r²SCAN+rVV10 run on a-Si3N4 surface at coverages of 4.3 nm⁻² for NH2 and 4.3 nm⁻² for NH, etch step (*N)2(*NH)Si(NH2) + HF(g) + HF(g) → (*N)2(*NH)SiF + HF(g) + NH3(g) (HF replacing NH2, with a second HF as the proton's relay), at the Si atom initially coordinated to four N atoms at 1.71, 1.71, 1.81 and 1.85 Å, breaking the 1.71 Å bond, 1.16 nm² supercell (remark: not checked against measurements; its edge-sharing tetrahedra may be unusually reactive; one patch of a glass that a learned potential made; one site of one small amorphous model; the surface is metastable, as it has a lower form) finished: ΔE (separated reactants → separated products) = -1.01 eV
rev-vdW-DF2 run on the reaction Zr(CH3)Cp2* → Zr(CH3)(Cp)* + (Cp)* on Al-terminated D023-ZrAl3(110) (remark: this method puts whole depositions too far uphill) finished: surface reaction energy ΔE, each adsorbate in its own cell = -0.37 eV
r²SCAN+rVV10 run on β2(2×4) reconstruction of otherwise bare GaAs(001), reaction C(CH3)3* → H* + CH2C(CH3)2(g) (β-hydride elimination; the group's β H atom goes to the Ga atom that bore the alkyl) at a threefold atom at the trench's edge and the dimer atom that it bears (Ga-C(CH3)3 and bare As), 2.55 nm² surface cell (remark: not checked against measurements) finished: energy change of reaction, final state = separated products = 1.35 eV, surface reaction energy excluding product desorption = 0.94 eV, E_des of the gaseous product = 0.41 eV
r²SCAN on r²SCAN+rVV10 geometries run on amorphous La2Si2O7, reaction Si-O + H2 → Si-H + H-O of one molecule with one Si-O bond, mean over 3 typical bonds (remark: the same calculation in r2SCAN+rVV10 missed its lab check on reaction energies; a learned potential made the glass; the search is unsure in glasses with a metal; at some sites the attacked bond doesn't fully break) finished: net reaction energy E_rxn (reference: molecule in vacuum and empty glass matrix, negative values favorable) = 1.69 eV